Calculated properties

* ZrTe (P4/nmm): r2SCAN+rVV10 interband ε2 (3 eV) 8.6, interband ε2 (5 eV) 9.6
* Sr₂LaGa₄ (Immm): r²SCAN absorption of a small sphere in water (400 to 700 nm) 19 μm²/μm³, absorption of a small sphere in water (700 to 1350 nm) 6.1 μm²/μm³
* GeV₂S₄ (C2/m): r²SCAN elastic constant (C46) 1.4 GPa
* CaCoP₂O₇ (P-1): r2SCAN+U elastic constant (C24) -5.3 GPa, elastic constant (C25) 2.2 GPa, elastic constant (C26) -6.4 GPa, elastic constant (C34) 3.8 GPa, elastic constant (C35) 14.1 GPa, elastic constant (C36) 9.0 GPa